First-principles data

According to r²SCAN on HSE06 geometries, Pt substituting for Zr in monoclinic ZrO2 [P21/c, #14] (charge +1, spin 1/2, about C1 symmetry, nucleus: Zr with 7 O at 2.04 to 2.34 Å, 2.34 Å from the atom with the most spin) (remark: hardly checked against measurements for such a metal; the isotropic part is numerically unsure by about 3 MHz; the isotropic part lacks core polarization; in a test radical the isotropic part was over 25% off the all-electron value) has a ⁹¹Zr isotropic hyperfine coupling constant of 5.05 MHz. At the HSE06 level, a complex of Al substituting for Hf and W substituting for Hf in HfZrO4 [Pc, #7] (polar orthorhombic phase, Hf and Zr in alternate (001) planes, charge -2, spin 3/2, about C1 symmetry, nucleus: Zr with 7 O at 2.04 to 2.24 Å, 3.39 Å from the atom with the most spin) (remark: hardly checked against measurements for such a metal; the isotropic part is numerically unsure by about 3 MHz; the isotropic part lacks core polarization) shows a ⁹¹Zr isotropic hyperfine coupling constant of -6.02 MHz. According to DD-PBE0 on HSE06 geometries, a complex of F substituting for O and the H interstitial in ZrSiO4 [I41/amd, #141] (charge +1, spin 1/2, about C1 symmetry, nucleus: Zr with 7 O at 2.12 to 2.49 Å and 1 F at 2.35 Å, with the most spin) (remark: hardly checked against measurements for such a metal; this charge is never the stable one; much of the isotropic part may be the PAW potential's error; the isotropic part is numerically unsure by about 3 MHz; the orbital term is left out, and may be large; the isotropic part lacks core polarization) has a ⁹¹Zr isotropic hyperfine coupling constant of 185 MHz.